Calculated properties

## wurtzite gallium mononitride, Zn_Ga-V_N pair, charge +1, spin 1/2, about Cs symmetry, nucleus: Ga with 4 N at 1.93 to 1.99 Å, 6.24 Å from the atom with the most spin
PBEsol on HSE06 geometries results
remark: this charge is never the stable one
quadrupole coupling eQVzz/h of ⁶⁹Ga: 12.6 MHz
net spin on the atom (in its Voronoi cell): 0.004 electrons

## β-Ga2O3 (C2/m), Mg on Ga's site next to Mg on Ga's site, charge 0, spin 1, on the Ga site with 4 O at a mean 1.84 Å and the Ga site with 6 O at a mean 2.00 Å, about C1 symmetry, nucleus: Ga with 4 O at 1.82 to 1.88 Å, 1.88 Å from the atom with the most spin
PBEsol on HSE06 geometries results
quadrupole coupling eQVzz/h of ⁶⁹Ga: 21.3 MHz
net spin on the atom (in its Voronoi cell): -0.004 electrons